## baddeleyite-type HfO2, Se incorporated on the O sublattice, charge +3, spin 1/2, on the O site with 3 Hf at a mean 2.08 Å, about C1 symmetry, nucleus: O with 4 Hf at 2.11 to 2.27 Å, 2.89 Å from the atom with the most spin
PBEsol on HSE06 geometries results
remark: this charge is never the stable one
¹⁷O A_iso: -7.16 MHz
axial component of the ¹⁷O hyperfine tensor, (A∥ − A_iso)/2: -3.38 MHz
¹⁷O quadrupole coupling constant: -0.87 MHz
N↑ − N↓ in the atom's Voronoi cell: 0.024 electrons

## bixbyite In2O3 (Ia-3, #206), Mg incorporated on the In sublattice adjacent to N incorporated on the O sublattice, charge +1, spin 1/2, on the In site with 6 O at a mean 2.19 Å, about C1 symmetry, nucleus: O with 1 Mg at 2.03 Å and 3 In at 2.13 to 2.23 Å, 3.16 Å from the atom with the most spin
HSE06 results
¹⁷O A_iso: -6.33 MHz
axial component of the ¹⁷O hyperfine tensor, (A∥ − A_iso)/2: -3.38 MHz
¹⁷O quadrupole coupling constant: 3.43 MHz
EFG asymmetry parameter η: 0.83
N↑ − N↓ in the atom's Voronoi cell: 0.020 electrons
s-projected spin magnetization within the atom's PAW sphere: 0.001 electrons

## baddeleyite (ZrO2), Cl incorporated on the O sublattice adjacent to Ga incorporated on the Zr sublattice, charge +1, spin 1/2, on the O site with 3 Zr at a mean 2.09 Å, about C1 symmetry, nucleus: O with 1 Ga at 1.89 Å and 2 Zr at 2.10 to 2.13 Å, 2.72 Å from the atom with the most spin
r2SCAN on HSE06 geometries results
remark: this charge is never the stable one; in a test radical the isotropic part was over 25% off the all-electron value
¹⁷O A_iso: -4.71 MHz
axial component of the ¹⁷O hyperfine tensor, (A∥ − A_iso)/2: -4.63 MHz

## hexagonal La2O3, Cu incorporated on the La sublattice, charge -1, spin 1/2, about Cs symmetry, nucleus: O with 1 Cu at 2.12 Å and 5 La at 2.63 to 2.94 Å, 2.12 Å from the atom with the most spin
HSE06 results
¹⁷O A_iso: -37.6 MHz
axial component of the ¹⁷O hyperfine tensor, (A∥ − A_iso)/2: -17.1 MHz
¹⁷O quadrupole coupling constant: -3.50 MHz
EFG asymmetry parameter η: 0.06
N↑ − N↓ in the atom's Voronoi cell: 0.101 electrons
s-projected spin magnetization within the atom's PAW sphere: 0.005 electrons

## zircon-type ZrSiO4, Y incorporated on the Zr sublattice adjacent to a H interstitial, charge -1, spin 1/2, about C1 symmetry, nucleus: O with 1 Si at 1.61 Å and 2 Zr at 2.16 to 2.20 Å, 2.16 Å from the atom with the most spin
r2SCAN on HSE06 geometries results
remark: this charge is never the stable one; in a test radical the isotropic part was over 25% off the all-electron value
¹⁷O A_iso: 1.55 MHz
axial component of the ¹⁷O hyperfine tensor, (A∥ − A_iso)/2: -1.43 MHz

## β-Ga2O3 (C2/m), C on O's site next to a vacancy of O, charge -1, spin 1/2, on the O site with 3 Ga at a mean 1.91 Å and the O site with 4 Ga at a mean 2.01 Å, about Cs symmetry, nucleus: O with 4 Ga at 1.89 to 2.06 Å, 1.89 Å from the atom with the most spin
HSE06 results
remark: this charge is never the stable one
¹⁷O A_iso: -44.8 MHz
axial component of the ¹⁷O hyperfine tensor, (A∥ − A_iso)/2: -8.68 MHz
¹⁷O quadrupole coupling constant: -2.10 MHz
EFG asymmetry parameter η: 0.06
N↑ − N↓ in the atom's Voronoi cell: 0.053 electrons
s-projected spin magnetization within the atom's PAW sphere: 0.005 electrons

## bixbyite Y2O3, Sc incorporated on the Y sublattice, charge +1, spin 1/2, on the Y site with 6 O at a mean 2.28 Å, about C1 symmetry, nucleus: O with 4 Y at 2.23 to 2.35 Å, 2.98 Å from the atom with the most spin
HSE06 results
¹⁷O A_iso: -2.97 MHz
axial component of the ¹⁷O hyperfine tensor, (A∥ − A_iso)/2: -4.84 MHz
¹⁷O quadrupole coupling constant: -0.97 MHz
EFG asymmetry parameter η: 0.69
N↑ − N↓ in the atom's Voronoi cell: 0.026 electrons
s-projected spin magnetization within the atom's PAW sphere: 0.001 electrons

## ZrHfO4 (Pc, #7), Sc incorporated on the Hf sublattice adjacent to Si incorporated on the Hf sublattice, polar orthorhombic phase, Hf and Zr in alternate (001) planes, charge 0, spin 1/2, about C1 symmetry, nucleus: O with 1 Si at 1.88 Å, 1 Hf at 2.10 Å and 1 Zr at 2.24 Å, 2.21 Å from the atom with the most spin
DD-PBE0 on HSE06 geometries results
remark: a lower, rearranged state exists
¹⁷O A_iso: -51.5 MHz
axial component of the ¹⁷O hyperfine tensor, (A∥ − A_iso)/2: -42.9 MHz
¹⁷O quadrupole coupling constant: -3.21 MHz
N↑ − N↓ in the atom's Voronoi cell: 0.255 electrons

## rutile GeO2 (P4_2/mnm, #136), Al incorporated on the Ge sublattice adjacent to Si incorporated on the Ge sublattice, charge 0, spin 1/2, about Cs symmetry, nucleus: O with 2 Ge at 1.85 to 1.87 Å and 1 Al at 1.91 Å, 2.7 Å from the atom with the most spin, mean of 2 alike
r2SCAN on HSE06 geometries results
remark: in a test radical the isotropic part was over 25% off the all-electron value
¹⁷O A_iso: -5.51 MHz
axial component of the ¹⁷O hyperfine tensor, (A∥ − A_iso)/2: -6.55 MHz

## α-quartz SiO2 (P3_221, #154), Hf incorporated on the Si sublattice adjacent to Zr incorporated on the Si sublattice, charge +1, spin 1/2, about C1 symmetry, nucleus: O with 1 Si at 1.62 Å and 1 Zr at 1.93 Å, 2.48 Å from the atom with the most spin
PBEsol on HSE06 geometries results
¹⁷O A_iso: -16.0 MHz
axial component of the ¹⁷O hyperfine tensor, (A∥ − A_iso)/2: -19.4 MHz
¹⁷O quadrupole coupling constant: -2.13 MHz
N↑ − N↓ in the atom's Voronoi cell: 0.120 electrons

## zircon-type HfSiO4, Al incorporated on the Si sublattice adjacent to N incorporated on the O sublattice, charge +1, spin 1/2, about C1 symmetry, nucleus: O with 1 Si at 1.63 Å and 2 Hf at 2.16 to 2.29 Å, 2.65 Å from the atom with the most spin
DD-PBE0 on HSE06 geometries results
remark: this charge is never the stable one
¹⁷O A_iso: -4.15 MHz
axial component of the ¹⁷O hyperfine tensor, (A∥ − A_iso)/2: -2.50 MHz
¹⁷O quadrupole coupling constant: 3.24 MHz
N↑ − N↓ in the atom's Voronoi cell: 0.013 electrons

## α-Al2O3, Ca incorporated on the Al sublattice adjacent to a Cu interstitial, charge +1, spin 1/2, about C1 symmetry, nucleus: O with 4 Al at 1.89 to 2.09 Å and 1 Cu at 2.03 Å, 2.03 Å from the atom with the most spin
DD-PBE0 on HSE06 geometries results
¹⁷O A_iso: -11.1 MHz
axial component of the ¹⁷O hyperfine tensor, (A∥ − A_iso)/2: -5.72 MHz
¹⁷O quadrupole coupling constant: 2.51 MHz
N↑ − N↓ in the atom's Voronoi cell: 0.024 electrons

## MgO, Ti incorporated on the Mg sublattice adjacent to a Mg vacancy, charge -2, spin 1, about C2v symmetry, nucleus: O with 5 Mg at 1.98 to 2.05 Å, 3.65 Å from the atom with the most spin, mean of 2 alike
DD-PBE0 on HSE06 geometries results
¹⁷O A_iso: -0.02 MHz
axial component of the ¹⁷O hyperfine tensor, (A∥ − A_iso)/2: -0.23 MHz
¹⁷O quadrupole coupling constant: 1.49 MHz
N↑ − N↓ in the atom's Voronoi cell: 0.001 electrons

## rutile TiO2, Ir incorporated on the Ti sublattice, charge +3, spin 1, about D2h symmetry, nucleus: O with 1 Ir at 1.89 Å and 2 Ti at 2.10 Å, 1.89 Å from the atom with the most spin, mean of 2 alike
DD-PBE0 on HSE06 geometries results
remark: the ground state is unsure
¹⁷O A_iso: 3.97 MHz
axial component of the ¹⁷O hyperfine tensor, (A∥ − A_iso)/2: 10.8 MHz
¹⁷O quadrupole coupling constant: 3.63 MHz
N↑ − N↓ in the atom's Voronoi cell: -0.067 electrons

## rutile SnO2 (P42/mnm), Hg on Sn's site, charge -1, spin 1/2, about C2h symmetry, nucleus: O with 2 Sn at 2.03 Å and 1 Hg at 2.18 Å, 2.18 Å from the atom with the most spin, mean of 2 alike
PBEsol on HSE06 geometries results
¹⁷O A_iso: -40.2 MHz
axial component of the ¹⁷O hyperfine tensor, (A∥ − A_iso)/2: -24.7 MHz
¹⁷O quadrupole coupling constant: 7.72 MHz
N↑ − N↓ in the atom's Voronoi cell: 0.158 electrons